formula; space group; theory; remark; energy of mixing from Ru3Ge and Ru3Ga in the P63/mmc structure [meV/atom]
hexagonal Ru6GaGe; P-6m2; DFT-HSE06; doubtful: the cell and its end members may not have kept one structure; -1.758